First-principles data

Formula & System & Functional & Remark & Thermochemical threshold at 0 K [eV] \\
\hline
gas-phase dissociative electron attachment e⁻ + EtCHO → C2H5 + HCO⁻ & parent molecule: propanal & ωB97M-V//ωB97X-D3(BJ) & not checked against measurements & 3.19 \\
gas-phase dissociative electron attachment e⁻ + GaHEt2 → GaEt2⁻ + H & - & B2GP-PLYP-D3(BJ)//ωB97X-D3(BJ) & not checked against measurements & 2.33 \\
gas-phase dissociative ionization e⁻ + ZrCl3(NHtBu) → ZrCl2(NHtBu) + Cl⁺ + 2 e⁻ & - & ωB97M-V//ωB97X-D3(BJ) & not checked against measurements & 18.00 \\
gas-phase reaction e + In(CF3) → In⁺ + CF3 + 2e & - & CCSD(T)//ωB97X-D3(BJ) & not checked against measurements & 8.22 \\
the gas-phase dissociative electron attachment e⁻ + HfMe(NMe2) → HfMe + NMe2⁻ & - & r2SCAN-D4//ωB97X-D3(BJ) & not checked against measurements; the spin-orbit correction may lower a closed shell slightly too much & 3.50 \\
gas-phase dissociative ionization e⁻ + Hf(OEt)3 → Hf(OEt)2⁺ + OEt + 2 e⁻ & - & B2GP-PLYP-D3(BJ)//ωB97X-D3(BJ) & not checked against measurements; a structure keeps a stray imaginary mode & 10.93 \\
dissociative electron ionisation of an isolated Si(SiH3)Cl2 molecule into SiCl2⁺, neutral SiH3 and 2 outgoing electrons & - & CCSD(T)//ωB97X-D3(BJ) & not checked against measurements & 11.12 \\
electron-impact dissociative attachment of SF5 gas forming SF4 and F⁻ & - & r2SCAN-D4//ωB97X-D3(BJ) & not checked against measurements & -1.28 \\
gas-phase ion-pair process e⁻ + Mg(OAc)2 → Mg(OAc)⁺ + OAc⁻ + e⁻ & - & B2GP-PLYP-D3(BJ)//ωB97X-D3(BJ) & not checked against measurements & 9.13 \\
the gas-phase dissociative ionization e⁻ + AlH2 → AlH + H⁺ + 2 e⁻ & - & ωB97M-V//ωB97X-D3(BJ) & not checked against measurements & 15.37 \\
the gas-phase dissociative electron attachment e⁻ + HfCl3(OEt) → HfCl2(OEt) + Cl⁻ & - & B2GP-PLYP-D3(BJ)//ωB97X-D3(BJ) & not checked against measurements & 1.82 \\
gas-phase dissociative electron attachment e⁻ + SnMe3I → SnMe3 + I⁻ & - & r2SCAN-D4//ωB97X-D3(BJ) & not checked against measurements & 0.00 \\
the gas-phase ion-pair formation e⁻ + Rh(hfac)(CO)2 → Rh(CO)2⁺ + hfac⁻ + e⁻ & hfac: hexafluoroacetylacetonato & ωB97M-V//ωB97X-D3(BJ) & not checked against measurements; a ground state's spin is unsure & 8.04 \\
the gas-phase dissociative ionization e⁻ + SiH(NHMe) → SiH⁺ + NHMe + 2 e⁻ & - & B2GP-PLYP-D3(BJ)//ωB97X-D3(BJ) & not checked against measurements & 12.15 \\
gas-phase dissociative electron attachment e⁻ + PdMe2 → PdMe + CH3⁻ & - & PBE0-D3(BJ)//ωB97X-D3(BJ) & not checked against measurements & 2.16 \\
gas-phase dissociative attachment (e + AlCl2(OCH2CF3) → OCH2CF3⁻ + AlCl2) & - & ωB97M-V//ωB97X-D3(BJ) & not checked against measurements & 2.63 \\